DFT results

We ran r2SCAN+rVV10 on a free-standing (100) film of 6 cation layers cut from monoclinic (P21/c) ZrO2 (with 1 HF taken up on each face per 28 Å² cell) (remark: not checked against measurements) and found that its surface stress f along the 5.23 Å cell axis (f > 0 for tension) is 0.65 N/m, its τ⊥ (surface stress normal to the 5.23 Å cell edge, tension positive) is -0.30 N/m and its absolute value of the shear surface stress τxy with x parallel to the 5.23 Å lattice vector is 0.05 N/m.